DFT results

Within rSCAN, a (110)-oriented surface of lithium fluoride (LiF) (Fm-3m) (t_film = 10.1 Å) is found to have an electron affinity of 0.72 eV. In experiments on LiF (Fm-3m), the electron affinity is 1 eV (nanostructure, 15 nm nanocrystalline film on Si(001), not epitaxial, (e).
intermetallic Ni6CuInAu4 (Pmm2) was studied in DFT (PBEsol), where its mean distance from Au to its 6 nearest neighbours equals 2.531 Å.
W2MoGeSi5 (010) (Cm) (t_film = 6.8 Å) was studied in DFT (PBEsol), where its work function equals 4.38 eV.
A neutral zirconium-on-tantalum antisite in zirconium tantalum carbide ZrTaC2 (P4/mmm) (32-atom supercell, elemental reference states) was studied in PET-MAD-S 1.6 (machine-learned potential), where its formation energy equals -0.91 eV.